Computed values

crystal & system & method & remark & result \\
\hline
monoclinic (P21/c) HfO2 with Si on 6.25% of the cation sites & clamped to the polar phase's (111) plane at +3% biaxial strain, in its own lowest orientation, one quasi-random Hf30Si2O64 cell & r2SCAN+rVV10 & - & mean Born effective charge of Si 4.23 e; mean Born effective charge of Hf 5.13 e; mean Born effective charge of O -2.54 e \\
first transition state in the aqueous oxidation of the Si-Si bond of SiH2(OH)-SiH2CH3 (a cluster model of carbon-doped silicon) by H2O2 & 3 further explicit waters, etchant at 1 mol/L, multistep oxidation; at this point: Si-O forms and 2 H transfers & B3LYP-D4/C-PCM & - & Si-Si distance (bond to the leaving group) 2.366 Å; magnitude of the imaginary frequency 419 cm-1; Si-O distance (forming bond) 1.907 Å; angle between the forming bond and the bond to the leaving group 86 degrees \\
sinoite (Si2N2O) & H interstitial defect next to a N-on-O antisite defect, charge +1, spin 1/2, about Cs symmetry, nucleus: Si with 4 N at 1.70 to 1.78 Å, 1.78 Å from the atom with the most spin, mean of 2 alike & HSE06 & - & net spin on the atom (in its Voronoi cell) -0.014 electrons; net s spin on the atom (in its PAW sphere) -0.003 electrons; net p spin on the atom (in its PAW sphere) -0.010 electrons; net d spin on the atom (in its PAW sphere) -0.002 electrons \\
substitutional defect F_Se in an unsupported GaSe sheet one monolayer thick & - & rev-vdW-DF2 & such values missed their lab check & transition level above valence band (+1/0) 1.06 eV; transition level below conduction band (+1/0) 0.80 eV; transition level relative to the vacuum level (+1/0) -4.96 eV; transition level above valence band (0/-1) 1.42 eV; transition level below conduction band (0/-1) 0.44 eV; transition level relative to the vacuum level (0/-1) -4.60 eV \\
gaseous ZrCpCl2⁺ & singlet, cation of: dichloro(cyclopentadienyl)zirconium & ωB97X-D3(BJ) & - & zero-point energy 2.392 eV \\
aqueous conversion of [Zn(CH2N5)(OH)(H2O)2] (distorted tetrahedral, singlet, ligand bound by 1 ring N) to [Zn(CH2N5)(OH)(H2O)3] (trigonal bipyramidal, singlet, ligand bound by 1 ring N) & balanced by liquid water; ligand, in any protonation state: 5-aminotetrazolate & LC-ωPBE-D3(BJ)/SMD//B3LYP-D4 with no outer waters & not checked against measurements & standard Gibbs energy change at 25 °C 10.3 kJ/mol \\
neutral complex [Pb(HO2)(H2O2)(OH)] in water & distorted trigonal pyramidal, singlet, ligand bound by 1 O and 1 OH, protonated at O ×2 and coordinated O; ligand, in any protonation state: peroxide & B3LYP-D4/C-PCM with no outer waters & - & highest harmonic wavenumber 3786 cm-1 \\
Si replacing Ti at the (113) twin boundary in C54-phase TiSi2 & one antisite atom per 0.72 nm², with a the shortest axis and c the longest & RPBE & not checked against measurements; the fracture surfaces are metastable & Rice-Wang change in the work of separation per antisite atom (negative if embrittling) (antisite atom at its most stable site on either fracture surface) -1.64 eV \\
amorphous phase of HfSiO4 & reaction Si-O + H2 → Si-H + H-O of one molecule with one Si-O bond, at a single typical bond 1.62 Å long, where the attacked silicon has 4 Si–O bonds and the leaving oxygen has 2 O–Si bonds 133° apart, ahead of the molecule's arrival & r2SCAN+rVV10 & a learned potential made the glass & Bader charge of the attacked Si 3.25 e; Bader charge of the leaving O -1.62 e \\
clean W(110) surface & reaction Mo(cht)(CO)3 → C10H7MoO3* + H* (by C-H scission; Mo(cht)(CO)3 = tricarbonyl(cycloheptatriene)molybdenum) at a full inhibitor layer of (dimethylamino)trimethylsilane (bound by SiMe3(NMe2) → SiC5H14N* + ½ H2; 2.0 per nm²), less one molecule per cell,, 1.48 nm² periodic slab, gas held at 10 Pa & transition-state theory on optB88-vdW//r2SCAN+rVV10 & not checked against measurements; an unconfirmed saddle; other bonds change too; with estimated vibrations & Arrhenius activation energy of the reaction from the adsorbed state (250 °C) 0.87 eV; log10 of the rate constant of the reaction from the adsorbed state in s⁻¹ (250 °C) 4.7; log10 of the reverse rate constant in s⁻¹ (250 °C) 4.8; log10 of the reaction probability per collision (250 °C) 0.0 \\
underdense amorphous InGaZnO4 of density 5.24 g/cm³ & O atom (bonded to 1 In, 2 Ga and 1 Zn; 3.80 Å from the defect) at an O vacancy holding one H (charge -1; as H on metal; the missing O was bonded to 1 Ga and 2 Zn; nearest metals Zn at 1.3 Å, Zn at 1.6 Å, Ga at 1.7 Å, In at 3.1 Å and Zn at 3.5 Å) & r2SCAN & not checked against measurements; a learned potential made the glass; metals trap two of the electrons, and in HSE06 such forms are almost never as stable as charge +1; without the cell's charged background, about 0.2 eV higher per unit of positive charge; with the core hole its sign may differ & initial-state O 1s binding-energy shift (relative to its element's mean in the defect-free film) -0.40 eV; initial-state O 1s binding-energy shift (relative to the same atom without the defect) 0.10 eV \\
ZrCl4 + SiH2Cl2 → ZrHCl3 + SiHCl3 (gas-phase ligand exchange) & - & PW6B95-D3(BJ)//ωB97X-D3(BJ) & not checked against measurements & reaction enthalpy at 298 K 107.5 kJ/mol \\